Calculations on claudetite (arsenic trioxide) (No. 14) with HSE06 yield a calculated min. direct gap of 4.21 eV and a bandgap calculated with spin–orbit coupling (SOC) of 3.97 eV. In experiments on it, the band gap is 4.0 eV (monoclinic).
With HSE06, we obtain for triclinic C14H26CdN2O12 (No. 2) a calculated min. direct gap of 4.18 eV and a bandgap calculated with spin–orbit coupling (SOC) of 4.18 eV.